Calculated properties

According to BEEF-vdW, RhIrAl2 in Fm-3m, No. 225 (remark: without LO-TO splitting) has a highest-frequency Γ mode without LO–TO splitting of 329 1/cm. At the DFT-PBEsol level, BeCdSeTe in I2_12_12_1, No. 24 (remark: without LO-TO splitting) shows a highest-frequency Γ mode without LO–TO splitting of 479 1/cm.